Calculations on a C atom (bonded to 2 H and 2 C) of intact adsorbed EtCOOH on pristine Cu(111) (coverage 1.14 × 10¹⁴ cm⁻²) with r²SCAN on r²SCAN+rVV10 geometries yield a Bader charge of C (ground state) of 0.04 e.

With ωB97M-V//ωB97X-D3(BJ), we obtain for SnH(AsH3)⁺ formation from gas-phase SnH2(AsH3) (e⁻ + SnH2(AsH3) → SnH(AsH3)⁺ + H + 2e⁻) (remark: not checked against measurements) a thermochemical threshold energy at 0 K of 9.09 eV.

With LAK on r²SCAN geometries, we obtain for a Ga atom (neighbours O at 1.81, 1.85, 1.88 and 1.94 Å; nearest metal Ga at 2.79 Å; 4.61 Å from the defect) at an O vacancy holding one H (charge 0; as H on metal; the missing O was bonded to 2 Ga and 1 Zn; nearest metals Zn at 1.9 Å, Ga at 2.0 Å, Ga at 2.5 Å, Ga at 2.7 Å and Ga at 3.2 Å) in non-crystalline Ga-Zn oxide of metal composition Ga:Zn = 2:1 (remark: not checked against measurements; a learned potential made the glass; the isotropic part lacks core polarization; this form is never the stable one in HSE06) an isotropic ⁶⁹Ga hyperfine coupling of 18.3 MHz, a principal ⁶⁹Ga hyperfine value (smallest in size) of 17.2 MHz, a principal ⁶⁹Ga hyperfine value (middle in size) of 18.2 MHz and a principal ⁶⁹Ga hyperfine value (largest in size) of 19.4 MHz.

Calculations on a surface O atom (bonded to H and Si, and to Hf of the adsorbate; 0.1 Å above the adsorbate-free surface's top heavy atom) beside the adsorbed product of the step B-O-H* + HfCl4 → B-O-HfCl3* + HCl (earlier: BCl3 binds at O-H and loses Cl as HCl, then H2O replaces the grafted group's Cl with OH, releasing HCl (twice)) on (101) surface of α-cristobalite SiO2 with a single-silanol density of 4.9 nm⁻² (coverage 0.61 × 10¹⁴ cm⁻²) with r²SCAN+rVV10 (remark: the product may have lower forms) yield a bond length O-H of 0.97 Å, a bond length O-Si of 1.66 Å and a bond length O-Hf (to the adsorbate) of 2.35 Å.

With LDA, we obtain for antipolar orthorhombic (Pbca) Hf0.25Zr0.75O2 doped with 6.25 cat.% Ge (zero stress, one Zr23Hf7Ge2O64 special quasirandom structure (SQS)) (remark: not checked against measurements) an energy relative to the polar Pca21 phase of 5.7 meV per formula unit.

With r²SCAN+rVV10, we obtain for the reaction Mo(NMe2)3* + H2 → MoH(NMe2)2* + HNMe2 on amorphous Al2O3 with 7.2 OH per nm², carrying the product of O-H* + Mo(NMe2)4 → O-Mo(NMe2)3* + HNMe2 (1.11 nm² cell) (remark: one patch of a glass that a learned potential made; the precursor's own reaction is doubtful; the slab has a lower form) a length of the new Mo-H bond in the product of 1.73 Å.

Calculations on a single interstitial Au atom in a-Ta75Si25 (seeded in the largest open-volume sites and relaxed, site-averaged) with RPBE on r²SCAN geometries (remark: the same calculation in r2SCAN missed its lab check; a learned potential made the glass; single hops understate the barrier to diffusion) yield a barrier of the easiest single hop of 0.73 eV and a solution energy at the easiest hop's saddle (against bulk Au) of 2.19 eV.

Calculations on germanium (100) surface, initially bare with p(2×2) buckled dimers, after adsorption of 4.7 × 10¹⁴ HCl molecules/cm² (surface area of 1.28 nm² per cell) with HSE06//r²SCAN+rVV10 (remark: a rebuilt layer, which a real surface needn't reach; r2SCAN+rVV10 missed its lab check on level shifts) yield a shift of the vacuum level from the unmodified surface (against the potential deep in the slab) of 1.11 eV.

Calculations on MoI3* → MoI2* + I* on the Si-terminated tetragonal MoSi2(112) surface with r²SCAN+rVV10//rev-vdW-DF2 (remark: the same calculation in rev-vdW-DF2 missed its lab check) yield an activation barrier from the adsorbed reactant of 0.00 eV.

With optB88-vdW//rev-vdW-DF2, we obtain for the surface step Rh(C2H4)(acac)* → Rh(C2H4)* + acac* on the Rh(211) surface (acac: acetylacetonate) (remark: the same calculation in rev-vdW-DF2 missed its lab check) an activation barrier from the adsorbed reactant of 0.32 eV.

Calculations on CNH2* → NH2* + C* on Si-terminated NiSi2(111) with RPBE//rev-vdW-DF2 (remark: not checked against measurements) yield a reaction energy (each species adsorbed separately) of -0.12 eV.

Calculations on the F-decorated C54 TiSi2(001)/C54 TiSi2(001) interface (11.9 F atoms nm⁻²) (bottom-to-top sequence, in-plane close-packed directions aligned, indexed with a < b < c) with LAK + Landauer transport (remark: the same calculation in r2SCAN missed its lab check on sharp joins of pure metals; an idealized interface; a lower structure may exist) yield a specific resistance of 18.8 fΩ m², a mean electron reflection probability of 91.1 % and a Landauer conductance per area of 0.04834 ×10¹⁵ S/m².

Calculations on Pt single atom on free-standing 1L h-BN with a four-atom vacancy cluster (one N plus three neighbours) terminated by 6 H, one per rim atom (adatom at its binding site) with r²SCAN+rVV10 yield a Bader charge of Pt of -0.14 e, a Hirshfeld moment of Pt of 0.00 μB, a net spin moment of 0 μB and a shortest Pt-N distance of 1.98 Å.

Calculations on the gas-phase dissociative electron attachment e⁻ + Zr(MeCp)(OMe) → Zr(MeCp)⁻ + OCH3 with PBE0-D3(BJ)//ωB97X-D3(BJ) (remark: not checked against measurements) yield a thermochemical threshold energy at 0 K of 4.33 eV.

With DD-PBE0 on HSE06 geometries, we obtain for a silicon–vacancy defect pair (Si_Ga–V_In) in indium gallium zinc oxide in P2/m, #10 (Ga and Zn ordered in rows, charge -1, spin 1/2, on the In site with 6 O at a mean 2.19 Å, about C1 symmetry, nucleus: In with 6 O at 2.09 to 2.25 Å, 2.24 Å from the atom with the most spin) a quadrupole coupling eQVzz/h of ¹¹⁵In of 164 MHz and a net spin on the atom (in its Voronoi cell) of -0.005 electrons.

Calculations on a freestanding 0.5-nm-thick (100)-oriented thin film of copper dialuminide in I4/mcm, #140 (atomic layers: 5, termination: Al on both faces, as-cut spacing to next Al layer: 1.09 Å, temperature: 300 K, transport direction: [010]) with PBEsol on rescaled r²SCAN geometries (remark: not checked against measurements) yield a ballistic conductance per width of 8.64 G₀/nm, a ballistic conductance per cross-sectional area of 1.34 ×10¹⁵ S/m², a ratio to the bulk's ballistic conductance per area of 1.40 and a ratio to the bulk's conductivity (at the same constant relaxation time) of 1.23.